First-principles data

The (111) surface of YSn3 (space group Pm-3m) (13.3 Å film) was studied in LDA (remark: doubtful), where its density of states within about 0.2 eV of the Fermi energy equals 0.489 states/eV per atom. Within r2SCAN, a freestanding sheet of TaSnSe$_4$ (space group No. 10) (3-layer-thick film) is found to have a density of states within about 0.2 eV of the Fermi energy of 0.384 states/eV per atom. A sheet of HfSTe (space group P3m1) (4 layers) was studied in PBE+D3(BJ), where its density of states within about 0.2 eV of the Fermi energy equals 0.219 states/eV per atom. Within PBEsol, the (110) surface plane of fluorite-type TiH$_2$ (t$_{film}$ = 10.8 Å) is found to have a density of states within about 0.2 eV of the Fermi energy of 0.528 states/eV per atom. The (100) surface plane of Y$_2$AlSnGe$_2$ (space group No. 12) (t$_{film}$ = 15.6 Å) was studied in AM05, where its density of states within about 0.2 eV of the Fermi energy equals 0.436 states/eV per atom. The (100) surface plane of TiMoSi$_2$ (space group No. 44) (t$_{film}$ = 9.2 Å) was studied in LDA, where its density of states within about 0.2 eV of the Fermi energy equals 0.548 states/eV per atom. A slab cut parallel to the (100) plane of W$_2$MoSi$_6$ (thickness ≈ 12 Å, indexed as {112} in the underlying tetragonal cell, Al substituted for the outermost Si) was studied in PBE, where its density of states within about 0.2 eV of the Fermi energy equals 0.553 states/eV per atom. A freestanding sheet of NbSSe (space group No. 160) (2-layer-thick film) was studied in vdW-DF-cx, where its density of states within about 0.2 eV of the Fermi energy equals 0.914 states/eV per atom. A slab cut parallel to the (001) plane of VSi$_2$ (thickness ≈ 10 Å, Ta substituted for the outermost V) was studied in rVV10, where its density of states within about 0.2 eV of the Fermi energy equals 0.640 states/eV per atom. A freestanding sheet of orthorhombic WTe$_2$ (2-layer-thick film) was studied in optB86b-vdW, where its density of states within about 0.2 eV of the Fermi energy equals 0.191 states/eV per atom. The (100) surface of ZrCuSiAs (space group P4/nmm) (5.5 Å film) was studied in RPBE, where its density of states within about 0.2 eV of the Fermi energy equals 0.600 states/eV per atom. Within r2SCAN, the (101) surface of tetragonal YBa2Cu3O6 (space group P4/mmm) (11.1 Å film) is found to have a density of states within about 0.2 eV of the Fermi energy of 0.359 states/eV per atom. Within PBE+D3(BJ), the (11$\bar{2}$0) surface plane of Ga$_2$AuBi$_3$ (space group No. 191) (t$_{film}$ = 8.2 Å) (remark: doubtful) is found to have a density of states within about 0.2 eV of the Fermi energy of 0.385 states/eV per atom. Within BLYP, the (110) surface plane of MnFe (space group No. 123) (t$_{film}$ = 6.9 Å) (remark: doubtful) is found to have a density of states within about 0.2 eV of the Fermi energy of 1.835 states/eV per atom. ordered MnSi$_{0.5}$Ge$_{0.5}$ (space group No. 4) was studied in PBE, where its density of states within about 0.2 eV of the Fermi energy equals 0.688 states/eV per atom, its DOS spin polarization near E$_F$ equals -42.94 % and its highest spin moment of any atom equals 1.123 μ_B. Within r2SCAN, the (010) surface plane of TiVSi$_4$ (space group No. 38) (t$_{film}$ = 7.0 Å) is found to have a density of states within about 0.2 eV of the Fermi energy of 0.447 states/eV per atom. The (100) surface plane of D022 TiAl$_3$ (t$_{film}$ = 7.6 Å) was studied in PBE, where its density of states within about 0.2 eV of the Fermi energy equals 0.735 states/eV per atom. The (11$\bar{2}$0) surface plane of PtHg$_2$GaPb$_2$ (space group No. 166) (t$_{film}$ = 7.1 Å) was studied in PBEsol (remark: doubtful), where its density of states within about 0.2 eV of the Fermi energy equals 0.383 states/eV per atom. Within PBEsol, AgCu$_2$AuSn$_2$ (space group No. 107) is found to have a density of states within about 0.2 eV of the Fermi energy of 0.314 states/eV per atom. Within WC, the (010) surface of AgAu2 (space group Immm) (10.2 Å film) is found to have a density of states within about 0.2 eV of the Fermi energy of 0.255 states/eV per atom. Within r2SCAN, the (10$\bar{1}$0) surface plane of ZrOs$_2$ (space group No. 194) (t$_{film}$ = 13.4 Å) is found to have a density of states within about 0.2 eV of the Fermi energy of 1.051 states/eV per atom. Within r2SCAN, the (010) surface plane of LaNiC$_2$ (space group No. 38) (t$_{film}$ = 9.1 Å) is found to have a density of states within about 0.2 eV of the Fermi energy of 0.456 states/eV per atom. The (0001) surface plane of BaPb$_3$ (space group No. 166) (t$_{film}$ = 14.2 Å) was studied in r2SCAN, where its density of states within about 0.2 eV of the Fermi energy equals 0.402 states/eV per atom. A slab cut parallel to the (001) plane of HfTa$_2$C$_3$ (≈10-Å-thick layer, film plane {110} in the underlying cubic frame) was studied in WC, where its density of states within about 0.2 eV of the Fermi energy equals 0.359 states/eV per atom. The (010) surface of AgInSn (space group Amm2) (5.2 Å film) was studied in PBEsol, where its density of states within about 0.2 eV of the Fermi energy equals 0.502 states/eV per atom. Within r2SCAN+rVV10, LaNi$_2$Ge$_2$ (space group No. 139) is found to have a density of states within about 0.2 eV of the Fermi energy of 0.738 states/eV per atom. Within LDA, MnFeB8 (space group P2/m) (remark: doubtful) is found to have a density of states within about 0.2 eV of the Fermi energy of 0.214 states/eV per atom and a DOS spin polarization near E$_F$ of -6.84 %. The (111) surface plane of Pr (space group No. 225) (t$_{film}$ = 5.2 Å) was studied in PBEsol, where its density of states within about 0.2 eV of the Fermi energy equals 6.800 states/eV per atom, its DOS spin polarization near E$_F$ equals 79.07 % and its highest spin moment of any atom equals 2.057 μ_B. The (11$\bar{2}$0) surface plane of Nb$_2$CSb MAX phase (space group No. 194) (t$_{film}$ = 6.6 Å) was studied in PBEsol, where its density of states within about 0.2 eV of the Fermi energy equals 0.663 states/eV per atom. Within PBE, the (001) surface of PdNiSi2 (space group P21/m) (17.8 Å film) is found to have a density of states within about 0.2 eV of the Fermi energy of 0.387 states/eV per atom. Within revPBE, the (110) surface plane of CsCl-type SiRu (space group No. 221) (t$_{film}$ = 4.1 Å) is found to have a density of states within about 0.2 eV of the Fermi energy of 0.740 states/eV per atom. Within WC, Ni3Sn-type Mg$_{0.75}$Cd$_{0.25}$ is found to have a density of states within about 0.2 eV of the Fermi energy of 0.313 states/eV per atom.